Computed values

Within r2SCAN+U+rVV10, Tl₂MnI₄ (Cmmm, no. 65) is found to have a net moment of 0.00 μB/atom.
LaZn₁₃ (Fm-3c, no. 226) was studied in r2SCAN, where its net moment equals 0.00 μB/atom.
Rb₂CoF₄ (I4/mmm, no. 139) was studied in r2SCAN+U, where its net moment equals 0.00 μB/atom.
K₃Ni₂O₄ (Cmcm, no. 63) was studied in r2SCAN+rVV10 (remark: the magnetic order is undecided), where its net moment equals 0.11 μB/atom.
Within r2SCAN, Sr₂TiVO₆ (Fm-3m, no. 225) is found to have a net moment of 0.10 μB/atom.
NaCrS2 (Fd-3m) was studied in PBE, where its net moment equals 0.75 μB/atom.
Within r2SCAN+U, MgMn₂Fe₃O₈ (Cm, no. 8) is found to have a net moment of 0.43 μB/atom.
Within PBE, CaB2O4 (C2/c) is found to have a net moment of 0.00 μB/atom.
Li₄MoO₅ (I4, no. 79) was studied in r2SCAN, where its net moment equals 0.00 μB/atom.
Cd5Te3Se2 (R3m) was studied in r2SCAN+D3, where its net moment equals 0.00 μB/atom.
C₂SbH₇ (Pmn2₁, no. 31) was studied in r2SCAN+D4, where its net moment equals 0.00 μB/atom.
Within r2SCAN, Na2BeSiO4 (I-4) is found to have a net moment of 0.00 μB/atom.
BaGa₂GeTe₆ (P1, no. 1) was studied in r2SCAN+rVV10, where its net moment equals 0.00 μB/atom.
NdC₄SeI (P-3m1, no. 164) was studied in r2SCAN (remark: 4f moments left out), where its net moment equals 0.00 μB/atom.
Within r2SCAN+rVV10, MnTiBr₄ (P-3m1, no. 164) is found to have a net moment of 0.00 μB/atom.
Within r2SCAN, KAg₅Nb₂O₈ (P-4, no. 81) is found to have a net moment of 0.00 μB/atom.
TiOsSb (P4/nmm, no. 129) was studied in r2SCAN+rVV10, where its net moment equals 0.00 μB/atom.
Within r2SCAN+D4, (SCl₃)(BrCl₄) (Cm, no. 8) is found to have a net moment of 0.00 μB/atom.
Within r2SCAN, Rb2Ni3Se4 (Fddd) is found to have a net moment of 0.00 μB/atom.
U6Se5S7 (Amm2) was studied in r2SCAN (remark: the magnetic order is undecided), where its net moment equals 0.67 μB/atom.
Within r2SCAN, Zr₂V₃Si₄ (P2₁/c, no. 14) is found to have a net moment of 0.00 μB/atom.
Within r2SCAN+rVV10, K₂PdPt₃O₆ (R-3m, no. 166) is found to have a net moment of 0.00 μB/atom.
Ba₂BiInTe₅ (Cmc2₁, no. 36) was studied in r2SCAN+rVV10, where its net moment equals 0.00 μB/atom.
KCoO2 (P3221) was studied in r2SCAN+U, where its net moment equals 0.00 μB/atom.
PbMnO3 (R-3) was studied in r2SCAN+U+rVV10, where its net moment equals 0.00 μB/atom.
Zn₂Ti₃O₈ (P4₃32, no. 212) was studied in r2SCANh, where its net moment equals 0.00 μB/atom.
Within r2SCAN, UPdGa5 (P4/mmm) is found to have a net moment of 0.00 μB/atom.
NaTlO₂ (R-3m, no. 166) was studied in r2SCANh, where its net moment equals 0.00 μB/atom.
ZnSe·2H₂O (Pmn2₁, no. 31) was studied in r2SCAN+D4, where its net moment equals 0.00 μB/atom.
Within r2SCAN+rVV10, Ni₂FeCl₇ (C2/m, no. 12) is found to have a net moment of 0.00 μB/atom.
AuICl (Ibam, no. 72) was studied in r2SCAN+rVV10, where its net moment equals 0.00 μB/atom.
Within r2SCAN, SrMnAsF (P4/nmm, no. 129) is found to have a net moment of 0.00 μB/atom.